Crystal  Space group  Functional  Result
MgTi₂CoIr₂Ga₂  P4̄m2  r2SCAN + spin-orbit coupling  magnetic anisotropy energy density -0.26 MJ/m³; anisotropy energy E_ani -0.18 meV per magnetic atom
VNi₆Cu  P6̄m2  r2SCAN + spin-orbit coupling  magnetic anisotropy energy density 0.14 MJ/m³; anisotropy energy E_ani 0.012 meV per magnetic atom
SrMnBr₄  Cccm  r2SCAN + spin-orbit coupling  magnetic anisotropy energy density 0.014 MJ/m³; anisotropy energy E_ani 0.018 meV per magnetic atom
CoPt₂  I4₁/amd  r2SCAN + spin-orbit coupling  magnetic anisotropy energy density -0.91 MJ/m³; anisotropy energy E_ani -0.24 meV per magnetic atom
V2NiPd  P4/mmm  r2SCAN + spin-orbit coupling  magnetic anisotropy energy density 0.034 MJ/m³; anisotropy energy E_ani 0.0055 meV per magnetic atom
Sc₂Fe₃Co  P6₃/mmc  r2SCAN + spin-orbit coupling  magnetic anisotropy energy density -0.14 MJ/m³; anisotropy energy E_ani -0.019 meV per magnetic atom
Y₂Fe₂B₂CN  P4mm  r2SCAN + spin-orbit coupling  magnetic anisotropy energy density -0.66 MJ/m³; anisotropy energy E_ani -0.20 meV per magnetic atom
V₂MnNi₉  P4/mmm  r2SCAN + spin-orbit coupling  magnetic anisotropy energy density -0.12 MJ/m³; anisotropy energy E_ani -0.098 meV per magnetic atom
CrRuIr₂  Pmm2  r2SCAN + spin-orbit coupling  magnetic anisotropy energy density 0.19 MJ/m³; anisotropy energy E_ani 0.066 meV per magnetic atom
NbCoB  P6̄2m  r2SCAN + spin-orbit coupling  magnetic anisotropy energy density -0.34 MJ/m³; anisotropy energy E_ani -0.071 meV per magnetic atom
LaMn₂Al₃  P6/mmm  r2SCAN + spin-orbit coupling  magnetic anisotropy energy density -0.10 MJ/m³; anisotropy energy E_ani -0.036 meV per magnetic atom
gadolinium oxynitrate  Aem2  r2SCAN + spin-orbit coupling  magnetic anisotropy energy density 0.0076 MJ/m³; anisotropy energy E_ani 0.0035 meV per magnetic atom
CoRh₄Zn₂Sn  P4/mmm  r2SCAN + spin-orbit coupling  magnetic anisotropy energy density 0.27 MJ/m³; anisotropy energy E_ani 0.19 meV per magnetic atom; μ₀H_K 1.9 T; magnetic hardness parameter κ 1.66; theoretical (BH)_max 24 kJ/m³
LaCo4Al  Cmmm  r2SCAN + spin-orbit coupling  magnetic anisotropy energy density 0.042 MJ/m³; anisotropy energy E_ani 0.0062 meV per magnetic atom
WFeRuIr  Pmmm  r2SCAN + spin-orbit coupling  magnetic anisotropy energy density 0.27 MJ/m³; anisotropy energy E_ani 0.092 meV per magnetic atom
Ti₅Fe₃  P4/mmm  r2SCAN + spin-orbit coupling  magnetic anisotropy energy density -0.0037 MJ/m³; anisotropy energy E_ani -0.0025 meV per magnetic atom
YCo₅Ge₃  Cmcm  r2SCAN + spin-orbit coupling  magnetic anisotropy energy density 0.37 MJ/m³; anisotropy energy E_ani 0.060 meV per magnetic atom; μ₀H_K 1.6 T; magnetic hardness parameter κ 1.20; theoretical (BH)_max 63 kJ/m³
Ti2MoCo  P4/mmm  r2SCAN + spin-orbit coupling  magnetic anisotropy energy density -0.14 MJ/m³; anisotropy energy E_ani -0.050 meV per magnetic atom
K₂MnBr₄Cl₂  C2/m  r2SCAN + spin-orbit coupling  magnetic anisotropy energy density 0.38 MJ/m³; anisotropy energy E_ani 0.59 meV per magnetic atom
NbMn₄Ni₁₅  P4/mmm  r2SCAN + spin-orbit coupling  magnetic anisotropy energy density -0.059 MJ/m³; anisotropy energy E_ani -0.0060 meV per magnetic atom
Nb₂NiPt₉  P4/mmm  r2SCAN + spin-orbit coupling  magnetic anisotropy energy density 0.15 MJ/m³; anisotropy energy E_ani 0.17 meV per magnetic atom
Ni₄Pd₅  I4/mmm  r2SCAN + spin-orbit coupling  magnetic anisotropy energy density 0.46 MJ/m³; anisotropy energy E_ani 0.085 meV per magnetic atom; μ₀H_K 2.3 T; magnetic hardness parameter κ 1.51; theoretical (BH)_max 50 kJ/m³
CoPtGa₂  P4/mmm  r2SCAN + spin-orbit coupling  magnetic anisotropy energy density -0.14 MJ/m³; anisotropy energy E_ani -0.045 meV per magnetic atom
Ta6CoRh5  Immm  r2SCAN + spin-orbit coupling  magnetic anisotropy energy density 0.15 MJ/m³; anisotropy energy E_ani 0.17 meV per magnetic atom
ScCoSn  P4/nmm  r2SCAN + spin-orbit coupling  magnetic anisotropy energy density 0.054 MJ/m³; anisotropy energy E_ani 0.019 meV per magnetic atom
Ni₃Pd₂AuSe₈  R3m  r2SCAN + spin-orbit coupling  magnetic anisotropy energy density -0.012 MJ/m³; anisotropy energy E_ani -0.0069 meV per magnetic atom
Sc₂HfFe  Cmcm  r2SCAN + spin-orbit coupling  magnetic anisotropy energy density 0.79 MJ/m³; anisotropy energy E_ani 0.40 meV per magnetic atom
NiPt₅Ag₂  I4/mmm  r2SCAN + spin-orbit coupling  magnetic anisotropy energy density -2.53 MJ/m³; anisotropy energy E_ani -1.9 meV per magnetic atom
VMn₃Co₄  I4/mmm  r2SCAN + spin-orbit coupling  magnetic anisotropy energy density -0.094 MJ/m³; anisotropy energy E_ani -0.0069 meV per magnetic atom
Ta4FeSi  P4/mcc  r2SCAN + spin-orbit coupling  magnetic anisotropy energy density -5.41 MJ/m³; anisotropy energy E_ani -3.2 meV per magnetic atom
Li₃RhO₄  C2/m  r2SCAN + spin-orbit coupling  magnetic anisotropy energy density 0.091 MJ/m³; anisotropy energy E_ani 0.040 meV per magnetic atom
Pd₃Pt₇  C2/m  r2SCAN + spin-orbit coupling  magnetic anisotropy energy density 0.70 MJ/m³; anisotropy energy E_ani 0.067 meV per magnetic atom; μ₀H_K 8.8 T; magnetic hardness parameter κ 4.67; theoretical (BH)_max 8 kJ/m³